Calculated properties

| Compound | Functional | Remark | Rate constant k(25 °C) per path for hops along the step's lower edge [s⁻¹] | Rate constant k(100 °C) per path for hops along the step's lower edge [s⁻¹] | Rate constant k(250 °C) per path for hops along the step's lower edge [s⁻¹] | Rate constant k(400 °C) per path for hops along the step's lower edge [s⁻¹] |
|---|---|---|---|---|---|---|
| adsorbed Cu monomer at a type-B step (triangular microfacet) on Au(111) | transition-state theory on PBEsol with r2SCAN+rVV10's prefactor | the same calculation in r2SCAN+rVV10 missed its lab check on barriers | 7e+07 | 5.6e+08 | 6e+09 | 2.2e+10 |
| a single Ru adatom at a close-packed step of Ir(100) | transition-state theory on RPBE with r2SCAN+rVV10's prefactor | the same calculation in r2SCAN+rVV10 missed its lab check on barriers; functionals disagree on its spin | 0.00059 | 0.98 | 4600 | 500000 |
| single Pt atom adsorbed at a close-packed step of Mo(110) | transition-state theory on RPBE with r2SCAN+rVV10's prefactor | the same calculation in r2SCAN+rVV10 missed its lab check on barriers | 500000 | 1e+07 | 3.2e+08 | 2.1e+09 |
| a single Ir adatom at a close-packed step of Rh(100) | transition-state theory on r2SCAN+rVV10 with PBEsol's prefactor | this method missed its lab check on barriers; the program warned about an electronic state; the slab's magnetism may be an artefact | 0.0011 | 1.4 | 5100 | 480000 |
| isolated Al adatom at the A-type step (square microfacet) of Pt(111) | transition-state theory on r2SCAN+rVV10 with PBEsol's prefactor | this method missed its lab check on barriers; the slab's magnetism may be an artefact | 0.31 | 150 | 180000 | 8.8e+06 |
| a single Cu adatom at an A step (with a square microfacet) of fcc Co(111) | transition-state theory on r2SCAN+rVV10 with RPBE's prefactor | this method missed its lab check on barriers | 7.2e+06 | 1e+08 | 2e+09 | 1.1e+10 |
| isolated silver adatom at an A step on Ag(111) | transition-state theory on r2SCAN+rVV10 | this method missed its lab check on barriers | 4.3e+07 | 3.9e+08 | 4.9e+09 | 2e+10 |
| isolated Ti adatom at the A-type step (square microfacet) of Ru(0001) | transition-state theory on r2SCAN+rVV10 with PBEsol's prefactor | this method missed its lab check on barriers; the slab's magnetism may be an artefact | 53 | 8300 | 2.7e+06 | 6.5e+07 |
| single Cu adatom at an Ta-substituted B-type step of Cu(111), with every second edge atom replaced by Ta | transition-state theory on r2SCAN+rVV10 | this method missed its lab check on barriers; the adatom is metastable, as it's lower once it enters or rearranges the surface; the added element's arrangement is assumed | 9.6 | 1900 | 820000 | 2.4e+07 |
| a single Cu adatom at an A step (with a square microfacet) of Al(111) | transition-state theory on r2SCAN+rVV10 | this method missed its lab check on barriers | 210 | 25000 | 5.8e+06 | 1.2e+08 |